Computed values

Formula & Space group & Case & Method & Result \\
\hline
KCa$_{4}$Hg$_{2}$GaC$_{16}$ & P-3m1 & - & r²SCAN+rVV10 & bulk modulus B$_{0}$ 88 GPa \\
RhIrP(210) slab & P4/nmm & - & DFT-r2SCAN & WF 4.73 eV \\
CsSc10Te12 & P-3 & - & DFT-r2SCAN & γ (most stable face and termination) 0.22 J/m^2 \\
cubic pyrochlore calcium pyrotantalate & - & ion: O, by: vacancy, directions: 1 & HSE06 (on a learned potential's structures, which DFT didn't relax again where its forces were small, with any size correction from that potential's own relaxations, and in HSE06's lattice) & O vacancy migration barrier along the lowest-energy path (HSE06) 3.02 eV \\